Calculated properties

gaseous nOctSH, name: 1-octanethiol by binary-encounter-Bethe (BEB) theory on G0W0 levels//ωB97X-D3(BJ) (remark: not checked against measurements) => electron energy at the peak of the ionization cross section 70 eV
a-In-Zn-O (cation ratio In:Zn = 1:5), Zn atom (bonded to 5 O; 3.46 Å from the defect) at interstitial H (charge -1; as H on metal; nearest metals Zn at 1.7 Å, Zn at 1.7 Å, Zn at 1.7 Å, Zn at 3.3 Å and Zn at 3.4 Å) by HSE06 on r2SCAN geometries (remark: such values missed their lab check; a learned potential made the glass; usually not the lowest form at this charge) => quadrupole coupling C_Q of ⁶⁷Zn -13.6 MHz
α-cristobalite SiO2(101) surface with 4.9 single silanol groups per nm², band of the symmetric Si-O stretch of O bonded to C and Si (mixed with the skeletal bend at Si bonded to C and three O; one mode per cell) at the reacting site after the step O-H* + SiPh(OMe)3 → O-SiPh(OMe)2* + MeOH, simulation cell of 1.6 nm² by PBEsol (remark: not checked against measurements; another conformer than in r2SCAN+rVV10; the product may have lower forms) => infrared intensity (per cell, field normal to the surface) 35 km/mol
adsorbed CC(O)CHC(CF)O on the Al/Cu-terminated (001) facet of the η2 phase of CuAl (lattice parameters a > c > b) by rev-vdW-DF2 (remark: the surface itself rearranges; some starts fell apart, so it may be short-lived) => shortest bond from adsorbate C to surface Al 1.94 Å, shortest bond from adsorbate C to surface Cu 2.02 Å, shortest bond from adsorbate O to surface Al 1.82 Å, shortest bond from adsorbate F to surface Al 1.88 Å, longest C-C bond length within the adsorbate 1.47 Å, C-O bond length within the adsorbate 1.35 Å
clean β-Ga2O3(010) slab, I atom (bonded to 2 Ga of the surface) of reacted SiH2I2 (split into SiH2 (on O) and 2 × I (on Ga)), θ = 0.73 nm⁻² by HSE06 ΔSCF on r2SCAN+rVV10 geometries (remark: its lab check passed, but had no case like this; the surface is metastable, as it has a lower form; other products may be lower) => core-level I 3d5/2 binding energy (from the vacuum level of the adsorbate-free surface, calibrated to one measured line) 626.19 eV
first saddle point on the aqueous acid-hydrolysis path with H3O⁺ for In-As bond cleavage in the InAs model cluster In(OH)2(H2O)-AsH2, 2 further explicit waters, etchant at 1 mol/L, hydrolysis; at this point: 3 H transfers by ωB97M-V/SMD//B3LYP-D4 => In-As Wiberg bond order (bond to the leaving group) 0.80, intrinsic atomic orbital charge on the central In 1.44 e, intrinsic atomic orbital charge on the leaving As 0.11 e
HfF4(100) with one added HfF4 unit, reaction Hf(C2H5)3* + F* + Zn(C2H5)2(g) → Hf(C2H5)4* + ZnF(C2H5)(g) at the added Hf atom (originally bonded to 6 F), 1.52 nm² cell by rev-vdW-DF2//r2SCAN+rVV10 (remark: not checked against measurements) => reaction energy of the ligand's uptake 1.77 eV
the reaction ScBr3* → ScBr2* + Br* on Al/Sc-terminated Al3Sc(111) precovered with 10.3 Sc per nm², 1.16 nm² cell by optB88-vdW//rev-vdW-DF2 (remark: the same calculation in rev-vdW-DF2 missed its lab check on clean surfaces' barriers; an adsorbed state may be short-lived; it may split as it lands) => activation barrier from the adsorbed reactant 0.28 eV
the aqueous cleavage of the Si-H bond of Si-H at a corner of a ten-atom cage cut from silicon and capped with H, as on a (111) face (a cluster model of silicon) by acid hydrolysis with H3O⁺, 3 further explicit waters, etchant at 1 mol/L, direct path with no adduct by LC-ωPBE-D3(BJ)/SMD//B3LYP-D4 (remark: this method missed its lab check; probably too high, as the hydronium must stay beside the bond) => Gibbs energy barrier at 25 °C (largest rise from the reactants or any minimum reached first) 192.1 kJ/mol, log10 of the Eyring rate per bond in s⁻¹ (25 °C, 1 mol/L of etchant) -20.9
reaction Ir(cod)(Cp)* → Ir(cod)* + (Cp)* on Ir(111) precovered with 5.6 NH per nm², 1.61 nm² cell, cod: 1,5-cyclooctadiene by rev-vdW-DF2 (remark: the layer has a lower arrangement that the search missed; the search may have missed a lower arrangement of the layer; the saddle is mainly another motion than the bond's breaking) => Ir-C distance in the transition state (breaking bond) 2.27 Å, magnitude of the transition state's imaginary frequency (rigid slab) 59 cm-1, net Bader charge on the adsorbate in the transition state -0.05 e, zero-point correction to the forward barrier -0.15 eV
the reaction 49/13 ZrAl3(s) + Zr(N(CH3)2)3Cp(g) → 27/13 Al4C3(s) + 3 AlN(s) + 62/13 ZrC(s) + 23/2 H2(g) by rev-vdW-DF2 (remark: this method missed its lab check, putting depositions too far uphill) => electronic reaction energy -9.28 eV, reaction free energy with each gas at 1 bar (200 °C) -16.95 eV, reaction free energy with each gas at 1 bar (300 °C) -17.99 eV, reaction free energy with each gas at 1 bar (400 °C) -19.06 eV
CH3OH adsorbed on Mo(110) precovered with 2.3 acac per nm², 1.75 nm² cell, acac: acetylacetonate by optB88-vdW//rev-vdW-DF2 (remark: the same calculation in rev-vdW-DF2 missed its lab check on clean surfaces; the layer has a lower arrangement that the search missed) => adsorption energy (negative if bound) -0.82 eV
Si dangling bond (backed by two O and one Si) with added O near the interface of SiO2 on Si(001) (model 2), a-SiO2 side of interface 1, d = 0.9 Å by HSE06 (remark: one site in one model; a lower structure may be missing; the passivant also bonds to other atoms; this method missed its lab check) => transition level above valence band of Si (+1/0) 0.57 eV, transition level above valence band of Si (0/-1) 0.95 eV
α-Al2O3(0001) hydroxylated to 15.3 bridging OH/nm², reaction O-H* + LaCp3 → O-La(C5H5)2* + CpH (first ligand exchange), simulation cell of area 1.37 nm² by rev-vdW-DF2//r2SCAN+rVV10 (remark: not checked against measurements; a ligand has slipped in that state) => adsorption energy before reaction (negative if bound) -1.28 eV
CuAl2 [I4/mcm], randomly placed Mo atoms on Al sites, 6.2 per 100 lattice sites, or 9% of the Al sites by PBEsol => density of states at the Fermi level 0.38 states/(eV atom)
gas-phase dissociative electron attachment e⁻ + AlMe2(hmds) → AlMe2⁻ + hmds, hmds: bis(trimethylsilyl)amido by B2GP-PLYP-D3(BJ)//ωB97X-D3(BJ) (remark: not checked against measurements) => thermochemical threshold energy at 0 K 4.15 eV
gas-phase ligand exchange Ir(acac)(cod) + AlCl3 → Ir(cod)Cl + Al(acac)Cl2, acac: acetylacetonate, cod: 1,5-cyclooctadiene by transition-state theory with Eckart tunneling on r2SCAN-D4//ωB97X-D3(BJ) (remark: not checked against measurements; a lower saddle may exist; overstated, as the saddle lies below the reactants) => log10 of the rate constant in cm³ molecule⁻¹ s⁻¹ (100 °C, high-pressure limit) -14.1, log10 of the rate constant in cm³ molecule⁻¹ s⁻¹ (200 °C, high-pressure limit) -14.4, log10 of the rate constant in cm³ molecule⁻¹ s⁻¹ (300 °C, high-pressure limit) -14.6, log10 of the rate constant in cm³ molecule⁻¹ s⁻¹ (400 °C, high-pressure limit) -14.7
Lu_W in free-standing monolayer 2H-WSe2 by HSE06 (remark: the spin is unsure; such sites, shapes and spins missed their lab check) => net spin moment (charge +1) 2 μB, net spin moment (charge 0) 3 μB, net spin moment (charge -1) 2 μB
bare hexagonal La2O3(0001), C atom (bonded to 3 H and C) of intact adsorbed acetic acid, coverage 0.83 per nm² by r2SCAN ΔSCF on r2SCAN+rVV10 geometries (remark: not checked against measurements; at best metastable, as a reacted form is lower; a little less sure, as it converged slowly) => core-level C 1s binding-energy shift (relative to C bonded to 3 H and C in gaseous AcOH) -2.25 eV, final-state (screening) part of the C 1s shift (relative to C bonded to 3 H and C in gaseous AcOH) -1.37 eV
amorphous In-Ga-Zn oxide (In:Ga:Zn = 1:1:4), O atom (of those within 4 Å) whose 1s level changes most at an O vacancy (charge 0) by LAK ΔSCF on r2SCAN geometries (remark: not checked against measurements; a learned potential made the glass; some sites may ionize in a larger cell; some sites include a lasting rearrangement of the glass) => core-level O 1s binding-energy shift (relative to its element's mean in the defect-free film, mean over the 3 sites where it's bonded to 1 In, 1 Ga and 2 Zn) 0.06 eV, core-level O 1s binding-energy shift (relative to its element's mean in the defect-free film, mean over the 5 sites where it's bonded to 4 Zn) -0.05 eV
carborundum [F-43m], N_i at the Si-terminated core of the 90° Shockley partial, Burgers vector 1/6⟨112⟩, line along ⟨110⟩, glide plane (111), core structure: glide set, with the double-period reconstruction, one defect per 12.3 Å of line by r2SCAN (remark: this method missed its lab check in Si; the core shifts or is rebuilt, so it depends on the defects' spacing) => binding energy to the dislocation (positive if they attract, charge +1) 4.12 eV, binding energy to the dislocation (positive if they attract, charge +2) 4.07 eV, binding energy to the dislocation (positive if they attract, charge 0) 3.35 eV
pristine copper (100) substrate, Hf atom (bonded to 3 N and 5 C) of intact adsorbed HfCp(NMe2)3, θ = 0.99 nm⁻² by r2SCAN ΔSCF on r2SCAN+rVV10 geometries (remark: not checked against measurements; less sure for a transition metal in a compound) => core-level Hf 4f7/2 binding-energy shift (relative to Hf bonded to 3 N and 5 C in gaseous HfCp(NMe2)3, after adding the adsorbate-free surface's work function) 0.52 eV, initial-state part of the Hf 4f7/2 shift (relative to Hf bonded to 3 N and 5 C in gaseous HfCp(NMe2)3, after adding the adsorbate-free surface's work function) 2.77 eV, final-state (screening) part of the Hf 4f7/2 shift (relative to Hf bonded to 3 N and 5 C in gaseous HfCp(NMe2)3, after adding the adsorbate-free surface's work function) -2.25 eV
reaction Ru(C6H6)* → Ru(cyclo[CCHCHCHCHCH])* + H* on Ru/Si-terminated CsCl-type RuSi(110) precovered with 14.4 Si per nm², A = 0.97 nm² by optB88-vdW//rev-vdW-DF2 (remark: this method puts whole depositions too far uphill; the surface itself rearranges) => reaction energy (each species adsorbed separately) 0.42 eV
trichromium silicide [Pm-3n], random distribution of Si on the Cr sublattice, defect site fraction 6.2/100 overall, 8% on Cr sites, spin-polarized with FM initial guess by LDA on PBEsol geometries => density of states at the Fermi level 0.73 states/(eV atom)